DFT results

1. PdCu2 in P-3m1: SevenNet-l3i5 (machine-learned potential) formation energy from the elements -0.05 eV per atom
2. Li6O2ClBr in P4/mmm: PBE formation energy from the elements -1.79 eV per atom
3. LaBi2Pb in P4/mmm: WC formation energy from the elements -0.58 eV per atom
4. BePbAs2 in R3m: PBEsol formation energy from the elements 0.08 eV per atom